Computed values

compound, space group, method, result
CsYGeBr6, P312, r2SCAN+rVV10, average Bader volume per Cs atom 40.0 Å^3; average Bader volume per Y atom 14.8 Å^3; average Bader volume per Ge atom 17.5 Å^3; average Bader volume per Br atom 41.3 Å^3
Y₂Co₃Si, P6₃/mmc, r²SCAN, average Bader volume per Y atom 14.5 Å^3; average Bader volume per Co atom 15.8 Å^3; average Bader volume per Si atom 19.6 Å^3
Ba₅Bi₃O, I4/mcm, r2SCAN+rVV10, average Bader volume per Ba atom 30.9 Å^3; average Bader volume per Bi atom 57.2 Å^3; average Bader volume per O atom 18.7 Å^3
Sr₄RhTaO₈, Cmmm, r²SCAN, average Bader volume per Sr atom 16.6 Å^3; average Bader volume per Rh atom 11.1 Å^3; average Bader volume per Ta atom 8.7 Å^3; average Bader volume per O atom 13.9 Å^3